compound  symmetry  functional  result
Sr2Pt4Al3Ge (strontium platinum aluminum germanide)  P-4m2  r²SCAN  average Bader charge of Sr 1.42 e; average Bader charge of Pt -2.15 e; average Bader charge of Al 1.85 e; average Bader charge of Ge 0.21 e
BaSb2 (barium antimonide)  P2_1/m  r2SCAN+rVV10  average Bader charge of Ba 1.26 e; average Bader charge of Sb -0.63 e